formula & symmetry & case & method & bulk elastic modulus [GPa] \\
\hline
NiNb$_{2}$S$_{4}$Se$_{2}$ & C2/m, #12 & - & rVV10 & 43 \\
Ti$_{3}$Se$_{2}$Te$_{4}$ & P-3m1, #164 & at the lattice parameters of Zr$_{3}$Se$_{2}$Te$_{4}$ & r2SCAN+D3(BJ) & 12 \\